Sr$_{2}$ZnSi$_{3}$ (Cm, #8) (on the lattice of Sr2ZnAl3) was studied in DFT (LDA) (remark: doubtful: a control may not isolate what it is meant to, or may not be quite as described), where its electronic DOS in a window of about ±0.2 eV centered on the Fermi energy equals 0.455 states/eV per atom.

Ta$_{2}$TiWSi$_{4}$ (Pmm2, #25) was studied in optB86b-vdW, where its electronic DOS in a window of about ±0.2 eV centered on the Fermi energy equals 0.440 states/eV per atom.